{"compound": "TaRu3Si2", "space_group": "P4/mmm", "method": "DFT (r2SCAN)", "density of states within about 0.4 eV of the Fermi level [states/eV per atom]": 0.472}
{"compound": "Ti2In5", "space_group": "P4/mbm", "system": "Ta(Ti), 1 in every 8 substituted", "method": "TM", "density of states within about 0.4 eV of the Fermi level [states/eV per atom]": 0.624}
{"compound": "Pt3Al", "space_group": "P4/mbm", "method": "vdW-DF3-opt1", "density of states within about 0.4 eV of the Fermi level [states/eV per atom]": 0.538}
{"compound": "Zr3Ir", "space_group": "I-42m", "method": "HISS", "density of states within about 0.4 eV of the Fermi level [states/eV per atom]": 0.829}
{"compound": "ordered Ta0.5Nb0.5W1.75Mo0.25", "space_group": "P3m1", "system": "neutral V(Nb) (14-fold site), 36-atom supercell", "method": "DFT (r2SCAN)", "density of states within about 0.4 eV of the Fermi level [states/eV per atom]": 0.532}
{"compound": "La3Pt2Ge4", "space_group": "C2/m", "method": "DFT (LDA)", "density of states within about 0.4 eV of the Fermi level [states/eV per atom]": 0.556}
{"compound": "Ga4N3As", "space_group": "Cm", "system": "Pb(Ga) (next to 3 N), 1 in every 16 substituted", "method": "OFR2", "density of states within about 0.4 eV of the Fermi level [states/eV per atom]": 0.098}
{"compound": "ordered ZrW0.5Mo0.5S4", "space_group": "Pmm2", "system": "neutral V(S) (next to 1 W and 2 Zr), 24-atom supercell", "method": "GFN1-xTB (tight binding)", "remark": "doubtful: it relaxed to a cell whose proportions differ from the given one's by over 8%", "density of states within about 0.4 eV of the Fermi level [states/eV per atom]": 0.603}
{"compound": "CePt4In", "space_group": "F-43m", "method": "r2SCAN+rVV10", "density of states within about 0.4 eV of the Fermi level [states/eV per atom]": 1.175}
{"compound": "Sc2Pd5Au5", "space_group": "C2/m", "system": "neutral V(Pd) (next to 5 Au, 4 Pd and 3 Sc), 36-atom supercell", "method": "r2SCAN+SOC", "density of states within about 0.4 eV of the Fermi level [states/eV per atom]": 0.313}
{"compound": "SrMnAsO6", "space_group": "P312", "system": "neutral O(i), 27-atom supercell", "method": "hybrid DFT (HSE06)", "density of states within about 0.4 eV of the Fermi level [states/eV per atom]": 0.057, "spin polarisation near the Fermi level [%]": 97.58, "net spin moment of the cell [μB]": 6, "largest spin moment on one atom [μB]": 2.677}
{"compound": "Ti2ZnN", "space_group": "P63/mmc", "system": "Sb(Zn), 1 in every 8 substituted", "method": "SCAN+rVV10", "density of states within about 0.4 eV of the Fermi level [states/eV per atom]": 0.440}